Within HSE06@PBE, the (0001) surface of β-Ge3N4 (space group P63/m) (6.2 Å film) is found to have an electron affinity of 4.67 eV.
Within LDA, the (11-20) surface plane of AlInPSb (space group #160) (8.4 Å thick) is found to have a surface energy of 0.48 J/m2.
Ce4Fe2IrRuSi4 (space group #121) was studied in r2SCAN (remark: doubtful), where its magnetic moment equals 0.21 μB/atom.
A neutral native O interstitial in orthorhombic perovskite BaO3Ti (biaxially strained by +2.4% in the (001) plane, cell of 30 atoms) was studied in HSE06, where its computed widest gap near the Fermi level equals 3.476 eV and its computed gap between filled and empty levels equals 3.476 eV. In the lab, undoped BaO3Ti (tetragonal perovskite) shows a band gap of 3.2 eV (approximate value).